Calculated properties

r2SCAN+rVV10 predicts that InGaZnO₄ (amorphous, OH-terminated, rearranged) with Cl substituted for OH at an areal density of 5.2 nm⁻² (1.16 nm² cell) (remark: a rebuilt layer, which a real surface needn't reach; from a provisional projection; one patch of a glass that a learned potential made) has an avg. ICOHP (In–O back bonds, intact), before modification, surface In binding 2 added Cl of -3.32 eV and a mean ICOHP of remaining indium–oxygen back bonds after the modification at surface In attached to 2 added Cl of -3.74 eV.
r2SCAN+rVV10 gives the surface formed by adsorbing HCl on bare rutile SnO₂(110) at an areal density of 3.1 nm⁻² (1.29 nm² cell) (remark: from a provisional projection; sensitive to the slab's thickness) an avg. ICOHP (Sn–O back bonds, intact), before modification, surface Sn binding 1 added Cl of -5.00 eV and a mean ICOHP of remaining tin–oxygen back bonds after the modification at surface Sn attached to 1 added Cl of -4.45 eV.
r2SCAN+rVV10 gives α-cristobalite SiO₂(101) with 4.9 Q3 silanols per nm² before adsorption, after taking up 0.6 HCl per nm² (1.63 nm² cell) (remark: from a provisional projection) an avg. ICOHP (Si–O back bonds, intact), before modification, surface Si binding 1 added Cl of -9.00 eV and a mean ICOHP of remaining silicon–oxygen back bonds after the modification at surface Si attached to 1 added Cl of -8.94 eV.
r2SCAN+rVV10 predicts that the surface formed by adsorbing HBr on bare rutile TiO₂(110) at an areal density of 3.5 nm⁻² (1.15 nm² cell) (remark: from a provisional projection; sensitive to the slab's thickness) has an avg. ICOHP (Ti–O back bonds, intact), before modification, surface Ti binding 1 added Br of -4.71 eV and a mean ICOHP of remaining titanium–oxygen back bonds after the modification at surface Ti attached to 1 added Br of -3.95 eV.
r2SCAN+rVV10 predicts that initially clean amorphous HfO₂ with 0.8 O atoms per nm² each replaced by 2 Br (1.20 nm² cell) (remark: from a provisional projection; one patch of a glass that a learned potential made) has an avg. ICOHP (Hf–O back bonds, intact), before modification, surface Hf binding 1 added Br of -4.65 eV and a mean ICOHP of remaining hafnium–oxygen back bonds after the modification at surface Hf attached to 1 added Br of -4.79 eV.
r2SCAN+rVV10 predicts that a rearranged model of OH-containing a-Al₂O₃ with HF adsorbed at an areal density of 1.8 nm⁻² (1.11 nm² cell) (remark: a rebuilt layer, which a real surface needn't reach; from a provisional projection; one patch of a glass that a learned potential made) has an avg. ICOHP (Al–O back bonds, intact), before modification, surface Al binding 2 added F of -5.53 eV and a mean ICOHP of remaining aluminum–oxygen back bonds after the modification at surface Al attached to 2 added F of -5.65 eV.
r2SCAN+rVV10 predicts that hydroxylated wurtzite ZnO(0001) with 5.6 nm⁻² bridging OH, dosed to an adsorbed HCl coverage of 0.9 nm⁻² (1.08 nm² cell) (remark: a rebuilt layer, which a real surface needn't reach; from a provisional projection; the polar slab has an unscreened field) has an avg. ICOHP (Zn–O back bonds, intact), before modification, surface Zn binding 1 added Cl of -1.90 eV and a mean ICOHP of remaining zinc–oxygen back bonds after the modification at surface Zn attached to 1 added Cl of -1.86 eV.
r2SCAN+rVV10 gives hydroxylated monoclinic ZrO₂(-111) with 4.5 μ-OH per nm², after adsorbing 0.8 HF/nm² (1.33 nm² cell) (remark: a rebuilt layer, which a real surface needn't reach; from a provisional projection) an avg. ICOHP (Zr–O back bonds, intact), before modification, surface Zr binding 1 added F of -3.87 eV and a mean ICOHP of remaining zirconium–oxygen back bonds after the modification at surface Zr attached to 1 added F of -3.86 eV.
r2SCAN+rVV10 predicts that initially bare bixbyite In2O3(111), after adsorbing 1.7 HCl per nm² (1.78 nm² cell) (remark: from a provisional projection) has an avg. ICOHP (In–O back bonds, intact), before modification, surface In binding 1 added Cl of -3.83 eV and a mean ICOHP of remaining indium–oxygen back bonds after the modification at surface In attached to 1 added Cl of -3.50 eV.
r2SCAN+rVV10 gives MgO(111) pre-hydroxylated to 13.1 bridging OH per nm², with 4.4 HF per nm² subsequently adsorbed (0.92 nm² cell) (remark: a rebuilt layer, which a real surface needn't reach; from a provisional projection) an avg. ICOHP (Mg–O back bonds, intact), before modification, surface Mg binding 1 added F of -1.42 eV and a mean ICOHP of remaining magnesium–oxygen back bonds after the modification at surface Mg attached to 1 added F of -1.43 eV.